Calculated properties

TaV2Ir3Rh3Co3 [P-1, No. 2] / HSE / ΔEf: -0.3 eV/atom